DFT results

W2FePd in P-1
functional: r2SCAN meta-GGA
density ρ: 14.84 g/cm³
E_hull (compound itself excluded from the hull): 42 meV/atom
cohesion energy: 6.20 eV/atom
DOS(EF): 0.51 per eV per atom

yttrium monocarbide in Pna2_1
functional: r²SCAN+rVV10
density ρ: 4.86 g/cm³
E_hull (compound itself excluded from the hull): 45 meV/atom
cohesion energy: 6.46 eV/atom
DOS(EF): 0.29 per eV per atom

TlGaSe in C2/m, no spin
functional: r²SCAN+rVV10
density ρ: 6.94 g/cm³
cohesion energy: 3.06 eV/atom
DOS(EF): 0.009 per eV per atom

Na9Ni7Al12O36 in Amm2
functional: r2SCAN meta-GGA
density ρ: 3.80 g/cm³
E_hull (compound itself excluded from the hull): 64 meV/atom
cohesion energy: 5.17 eV/atom

lammerite (copper(II) orthoarsenate)
functional: r²SCAN+U
density ρ: 5.34 g/cm³
E_hull (compound itself excluded from the hull): 18 meV/atom
measured: density 5.032 g/cm³ (synthetic monoclinic P21/c, X-ray density from cell)

Y2CoTi2N5 in C2/m
functional: r2SCAN meta-GGA
density ρ: 5.95 g/cm³
E_hull (compound itself excluded from the hull): 27 meV/atom
cohesion energy: 6.20 eV/atom
DOS(EF): 0.06 per eV per atom

Nd2Tb4O8(O2) in C2/m
functional: r2SCAN meta-GGA
density ρ: 8.00 g/cm³
E_hull (compound itself excluded from the hull): 88 meV/atom

MoTcBr7 in C2/m
functional: r²SCAN+rVV10
density ρ: 4.88 g/cm³
E_hull (compound itself excluded from the hull): 5 meV/atom
cohesion energy: 3.21 eV/atom

silver aluminium oxide in P31m
functional: r2SCAN meta-GGA
density ρ: 4.63 g/cm³
E_hull (compound itself excluded from the hull): 151 meV/atom
cohesion energy: 5.07 eV/atom

Li12FeCr3Ti4O20 in Pm
functional: r²SCAN+U
density ρ: 3.78 g/cm³
E_hull (compound itself excluded from the hull): 18 meV/atom

YHfNi2Si2 in P-6m2
functional: r2SCAN meta-GGA
density ρ: 7.49 g/cm³
E_hull (compound itself excluded from the hull): 4 meV/atom
cohesion energy: 5.73 eV/atom
DOS(EF): 0.41 per eV per atom

La2Zn2BN3 in Immm
functional: r2SCAN meta-GGA
density ρ: 5.85 g/cm³
E_hull (compound itself excluded from the hull): 241 meV/atom
cohesion energy: 4.88 eV/atom
DOS(EF): 0.14 per eV per atom

In4Ga3P3Se6 in F222
functional: r²SCAN+rVV10
density ρ: 5.03 g/cm³
E_hull (compound itself excluded from the hull): 64 meV/atom
cohesion energy: 3.46 eV/atom

Zr3Se5 in P-1, non-spin-polarized
functional: r²SCAN+rVV10
density ρ: 5.72 g/cm³
cohesion energy: 5.51 eV/atom
DOS(EF): 0.405 per eV per atom

NbNiAs2 in Pnma, non-spin-polarized
functional: r²SCAN+rVV10
density ρ: 7.77 g/cm³
cohesion energy: 4.85 eV/atom
DOS(EF): 0.374 per eV per atom

CuFeRh2O5 in Cmc2_1
functional: r²SCAN+U+rVV10
density ρ: 7.22 g/cm³
E_hull (compound itself excluded from the hull): 159 meV/atom